Simulation summary

Calculations on the (331) face of Ti2OsIr2Ge2 (F-43m, #216) with DFT (r2SCAN) (remark: may be polar) yield an E_surf of 2.14 J/m². Calculations on Ba5LaTh25P32 (P2/m) with DFT (r2SCAN) yield a density ρ of 7.40 g/cm³, an energy relative to competing phases of 39 meV per atom, an E_coh of 5.95 eV atom⁻¹ and an electronic DOS g(E_F) of 0.40 per eV per atom. Calculations on aluminum antimonate (AlSbO4) (Pnc2, #30) with r2SCAN+rVV10 yield a magnetic moment of 0.00 μB per atom. With DFT (r2SCAN), we obtain for NaY11C6 (R-3m, #166) a density ρ of 4.23 g/cm³, an energy relative to competing phases of 66 meV per atom, an E_coh of 5.45 eV atom⁻¹ and an electronic DOS g(E_F) of 0.26 per eV per atom. With DFT (r2SCAN), we obtain for BaPaTaO6 (Pna21, #33) a magnetic moment of 0.00 μB per atom. With optB86b-vdW, we obtain for InSi4S (R-3m, #166) an exfoliation energy (E_exf) of 19.8 meV Å⁻². Calculations on LiTiW3Si8N16 (R3m, #160) with DFT (r2SCAN) yield a compression modulus of 115 GPa. Calculations on CoNi2Bi2S2 (I212121, #24) with r2SCAN+rVV10 (remark: the magnetic order is undecided) yield a magnetic moment of 0.13 μB per atom. Calculations on Gd3AuO6 (P-1, #2) with DFT (r2SCAN) yield a formation energy of -2.90 eV atom⁻¹. With DFT (r2SCAN), we obtain for Rh2CuAuZn2Ge (Imm2, #44) a modulus of rigidity (G) of 36 GPa and a modulus of elasticity in tension of 102 GPa. With hybrid DFT (HSE06), we obtain for BeSi4O9 (Cc, #9) a calculated E_g of 7.44 eV. Calculations on TiSnO3 (P6322, #182) with r2SCAN+rVV10 yield a formation energy of -2.59 eV atom⁻¹. Calculations on FeGa4 (Im-3m) with DFT (r2SCAN) yield a magnetic moment of 0.37 μB per atom. Calculations on gallium oxide (Ga2O3) (C2/c, #15) with hybrid DFT (HSE06) yield a formation energy of -1.92 eV atom⁻¹. In the lab, Ga2O3 (β, C2/m) shows a formation enthalpy of -260.3 kcal/mol (298 K). With DFT (r2SCAN), we obtain for SmPd2Pb (Fm-3m, #225) a cell volume per atom of 20.6 Å^3/atom. With revTPSS, we obtain for praseodymium monosilicide (PrSi) (I41/amd, #141) a formation energy of -0.79 eV atom⁻¹. Calculations on YIn2(BO3)3 (P-3c1, #165) with hybrid DFT (HSE06) yield a formation energy of -2.50 eV atom⁻¹. With r2SCAN+U+rVV10, we obtain for CuGa3O5 (P-6m2, #187) a compression modulus of 200 GPa. With the study of a defect in HSE06 (with r2SCAN's lattice and size correction), we obtain for Si on V's site in tetragonal scheelite BiVO4 (I41/a) a HSE06 donor ionization energy of 2.69 eV, a HSE06 defect acceptor level above the VBM of 0.74 eV and a HSE06 ionization energy of the deepest defect level, measured from the nearer band edge of 0.74 eV. With DFT (r2SCAN), we obtain for the (010) face of IrSiP (Pmn21, #31) an E_surf of 1.43 J/m². With r2SCAN+rVV10, we obtain for AgAl(AsO4)F (C2/c) a modulus of rigidity (G) of 31 GPa and a modulus of elasticity in tension of 85 GPa. Calculations on MnFe3GeTe2Br2 (P3m1, #156) with DFT (r2SCAN) yield a density ρ of 5.51 g/cm³, an energy relative to competing phases of 35 meV per atom, an E_coh of 3.59 eV atom⁻¹ and an electronic DOS g(E_F) of 0.31 per eV per atom. With DFT (r2SCAN), we obtain for calcium metasilicate (CaSiO3) (Cmcm, #63) a formation energy of -3.26 eV atom⁻¹. Experiment gives CaSiO3 (wollastonite, P-1) a formation enthalpy of -1630 kJ/mol (298 K, derived from reaction equilibria, phase equilibrium experiments). Calculations on Hf3Tl2GaB3 (P321, #150) with DFT (PBEsol) yield a modulus of rigidity (G) of 62 GPa and a modulus of elasticity in tension of 159 GPa.